DFT results

| compound | space group | system | functional | result |
|---|---|---|---|---|
| Ba3WO6 | Fm-3m, cubic | - | HSE06@PBE | computed energy band gap 4.39 eV |
| YCo | P63/mmc, hexagonal | - | r²SCAN | formation enthalpy -0.11 eV atom⁻¹ |
| Ba2MgAgAl4 | C2/m, monoclinic | uniaxial strain ε = +1.6% along [010] | HSE06 | volume 28.8 Å3/atom |
| Fe5CoNi | Cm, monoclinic | - | MEAM (force field) | G_Hill 69.47 GPa; aggregate Young's modulus Y (VRH) 185.3 GPa; ν_VRH 0.334; longitudinal wave speed cL in a polycrystal 5.866 km/s; transverse acoustic velocity vT in polycrystalline form 2.930 km/s; elastic Debye temperature θD 431.9 K |